DFT results

formula; system; method; remark; result
bimolecular gas-phase exchange Nb(CH₃O)₅ + Si₂H₆ → NbH(CH₃O)₄ + CH₃OSiH₂SiH₃; -; PBE0-D3(BJ)//ωB97X-D3(BJ); "not checked against measurements; the saddle lies below the separated products"; ΔH‡(298 K) relative to separated reactants on the singlet surface 20.8 kJ mol⁻¹
gas-phase reaction Ga(nPr)3 → GaH(nPr)2 + propene; -; CCSD(T)//PBE0-D3(BJ); the same calculation in ωB97M-V missed its lab check; ΔH‡_298K for a single step 134.5 kJ mol⁻¹
the gas-phase protolysis WH2Cp2 + CH3OH → WH(CH3O)Cp2 + H2; -; PBE0-D3(BJ)//ωB97X-D3(BJ); the same calculation in ωB97M-V missed its lab check on activation energies; ΔH‡(298 K) relative to separated reactants on the singlet surface 218.3 kJ mol⁻¹
gas-phase reaction HfCl4 + SiH(OSiH3)3 → HfHCl3 + SiCl(OSiH3)3; "second reactant: a molecular model of a hydride; surface modeled: silica"; PW6B95-D3(BJ)//ωB97X-D3(BJ); "not checked against measurements; the saddle lies below the separated products; another of the model's groups binds in the highest saddle, which may lie too low"; ΔH‡(298 K) relative to separated reactants on the singlet surface 46.5 kJ mol⁻¹
gas-phase formation of TaBr₄Cl and HBr from TaBr₅ and HCl by protonolysis; -; PW6B95-D3(BJ)//ωB97X-D3(BJ); the same calculation in ωB97M-V missed its lab check on activation energies; ΔH‡(298 K) relative to separated reactants on the singlet surface 11.9 kJ mol⁻¹
the gas-phase reaction Al(N(CH3)2)2F → AlH(N(CH3)2)F + CH3NCH2; -; rev-vdW-DF2//PBE0-D3(BJ); the same calculation in ωB97M-V missed its lab check on main-group barriers; activation enthalpy ΔH‡ at 298 K, one step 152.3 kJ mol⁻¹
gas-phase oxidative addition Rh(EtCp)(CO) + NH3 → RhH(EtCp)(NH2)(CO); -; ωB97M-V//ωB97X-D3(BJ); this method missed its lab check on activation energies; ΔH‡(298 K) relative to separated reactants on the singlet surface 4.9 kJ mol⁻¹
gas-phase reaction WCl5 + Si(OOH)(OSiH3)3 → W(OOSi(OSiH3)3)Cl4 + HCl; "second reactant: a molecular model of a hydroperoxide; surface modeled: silica"; PW6B95-D3(BJ)//ωB97X-D3(BJ); "not checked against measurements; strong spin-orbit coupling is left out"; enthalpy of activation at 298 K (doublet pathway, from separated reactants) 3.3 kJ mol⁻¹